Calculated properties

Formula	Space group	System	Functional	Mean atomic volume [Å³/atom]
Zr2CSb	P63/mmc	-	HISS	18
Pb2AlNbO6	Fm-3m	-	DFT (LDA)	12
CInPt3	Pm-3m, cubic	-	SevenNet-l3i5 (machine-learned potential)	15
Cs2Al2As2S	C2/m	at 4 GPa	WC	26
LaTi2Co2	Fmmm	-	DFT (r2SCAN)	18
As3Ca4Cu4Sb	I4mm, tetragonal	-	r2SCAN+D4	20
MoRu2Ti3	P4/mmm, tetragonal	-	r2SCAN+SOC	15
Na2Rb2S3SeZr	P1, triclinic	-	DFT (PBEsol)	35